{"formula": "Fe2AsI", "sg": "P-6m2", "xc": "DFT-PBE", "electronic density of states near the Fermi level (within about 0.2 eV) [states/eV per atom]": 0.989, "mean Fermi velocity ⟨vF⟩ [10⁵ m/s]": 2.153, "spin polarization near the Fermi level [%]": -52.85, "max. atomic spin moment ms [Bohr magnetons]": 1.908}
{"formula": "ordered Na0.6Li0.4F", "sg": "R-3m", "case": "+4.5% strain along the [0001] axis, no transverse cell relaxation", "xc": "DFT-PBEsol", "average electron effective mass [mₑ]": 0.67}
{"formula": "ZrW3Si4", "sg": "Pmm2", "xc": "PET-OMat-S (machine-learned potential)", "remark": "doubtful: it relaxed to a cell whose proportions differ from the given one's by over 8%", "Voigt–Reuss–Hill shear modulus [GPa]": 69.51, "Hill-averaged Young's modulus [GPa]": 184.8, "Poisson's ratio νH in the Hill approximation": 0.329, "longitudinal sound speed in the polycrystalline material [km s⁻¹]": 5.268, "transverse sound velocity vt of the polycrystalline aggregate [km s⁻¹]": 2.658, "Debye temperature from elastic constants [K]": 352.6}
{"formula": "1T-niobium(IV) selenide", "xc": "PBE+D3(BJ)", "electronic density of states near the Fermi level (within about 0.2 eV) [states/eV per atom]": 0.544, "mean Fermi velocity ⟨vF⟩ [10⁵ m/s]": 5.145}